At the GGA-PBEsol level, Zr4NbC4 in I4/m shows an enthalpy of formation of -0.80 eV atom⁻¹.
At the HSE level, Ba3WO6 in Fm-3m shows a minimum direct CB1–CB2 splitting near the CBM (HSE06, up to 5 eV) of 1.14 eV.
According to r²SCAN, LaRh6Sb4 in P-6m2 has a net magnetic moment μ of 0.00 μ_B/atom.
At the r²SCAN+rVV10 level, Ba2MnTe3 in Pnma shows an incompressibility of 34 GPa.
According to r²SCAN, CuHf4N3 in R-3m has an enthalpy of formation of -1.45 eV atom⁻¹.
According to r²SCAN+rVV10, SrSi2B2O8 in P-1 has a net magnetic moment μ of 0.00 μ_B/atom.
According to r²SCAN, Mo2P3 in C2/m has an incompressibility of 123 GPa.
At the r²SCAN level, Rh7Ir3 in C2/m shows an incompressibility of 312 GPa.
According to r²SCAN, NaZnGe in Imm2 has an enthalpy of formation of -0.15 eV atom⁻¹.
At the r²SCAN level, ReGaGe in I4mm shows an atomic volume of 14.4 A^3/atom.
According to r²SCAN+rVV10, SrMg5In2 in Immm has a modulus of rigidity (G) of 22 GPa and a modulus of elasticity in tension of 56 GPa.
According to GGA-PBEsol, Sc2InN in P63/mmc has a modulus of rigidity (G) of 73 GPa and a modulus of elasticity in tension of 179 GPa.
At the r²SCAN level, Bi3RuO7 in C2221 shows a largest site-resolved magnetic moment of 1.32 μ_B, a saturation magnetization of 0.00 T and a ferromagnetic stabilization energy relative to the lowest competing magnetic order of -164 meV per magnetic atom.
At the r²SCAN level, Gd8Lu7RhO24 in P-1 shows an enthalpy of formation of -3.56 eV atom⁻¹.
At the RPBE level, the Y5Mo2O12 (11-2) surface in C2/m (remark: on (11−2), with the saddle 0.73 eV below the gas) shows a RPBE energy barrier for dissociative chemisorption of H2O(g) of 0.00 eV.
According to r²SCAN+rVV10, Na3SI in Pnma has an enthalpy of formation of -1.31 eV atom⁻¹.
At the r²SCAN level, a neutral zirconium monovacancy (V_Zr) in ZrAu2 in I4/mmm (Zr-rich limit) shows a formation energy E_f of 1.94 eV.
According to r²SCAN, YOsB2 in Pnma has a net magnetic moment μ of 0.00 μ_B/atom.
At the r²SCAN level, Tb2Ag2Zn15 in R-3m (remark: 4f moments left out) shows a net magnetic moment μ of 0.00 μ_B/atom.
At the r²SCAN level, the Pd12ZnBi3 (112) surface in P4/mmm shows a surface energy γ of 1.19 J/m2.
At the r²SCAN level, Pt2Sc2O7 in Fd-3m shows a theoretical density of 8.20 g/cc, a formation energy ΔEcp relative to the most competing phases of -57 meV per atom and a crystal binding energy relative to isolated atoms of 5.72 eV atom⁻¹.
According to r²SCAN, an interstitial potassium atom (K_i) in Sr4Ti3O10 in I4/mmm (remark: may include the filling of a band) has a binding energy of a single interstitial K atom of -2.90 eV and an insertion voltage for a single K atom of -2.90 V.
According to r²SCAN, the Ti4GaN2 (10-10) surface in P63/mmc has a work function φ of 4.02 eV.
According to r²SCAN, the YTl2 (010) surface in Cmmm has a work function φ of 3.47 eV.